According to DFT (r2SCAN), YbCuSb [P63/mmc, No. 194] has a total magnetic moment per atom of 0.00 μB/atom.

According to r2SCAN+rVV10, BaBe2Cl6 [P-1, No. 2] has a total magnetic moment per atom of 0.00 μB/atom.

At the r2SCAN+rVV10 level, CsAlSe2 [C2/c, No. 15] shows a total magnetic moment per atom of 0.00 μB/atom.

According to optB86b-vdW, ordered In0.5Al0.5As [R3m, No. 160] has a total magnetic moment per atom of 0.00 μB/atom.